DFT results

interstitial H near the interface of amorphous HfO2 on monolayer WSe2, 0.4 Å into the monolayer WSe2 from interface 2, bonded to 1 O at charge +1, bonded to 2 Hf at charge -1
functional: HSE06+D3(BJ)
remark: one site in one model; this method missed its lab check
isotropic W-183 hyperfine coupling constant of the atom with the largest spin density, charge state 0: 36.1 MHz

tungsten on the gallium site with added hydrogen near the interface of a-SiO2 on a-InGaZnO4, z = 0.3 Å into amorphous InGaZnO4, with z = 0 at interface 1
functional: HSE06
remark: one site in one model; the passivant doesn't stay bonded at the defect; its depth differs with its charge; this method missed its lab check
isotropic W-183 hyperfine coupling constant of the atom with the largest spin density, charge state +2: -82.6 MHz

W on Si's site near the interface of pseudomorphic Si0.75Ge0.25 on Si(001), 2.1 Å into the Si0.75Ge0.25 from interface 1, site bonded to 4 Si
functional: HSE06
remark: one site in one model; this method missed its lab check
isotropic W-183 hyperfine coupling constant of the atom with the largest spin density, charge state -1: -29.4 MHz

W on Hf's site near the interface of monoclinic HfO2(001) on amorphous SiO2, m-HfO2, 1.1 Å from interface 2, 7×O coordination
functional: HSE06
remark: one site in one model; this method missed its lab check
isotropic W-183 hyperfine coupling constant of the atom with the largest spin density, charge state -2: 21.2 MHz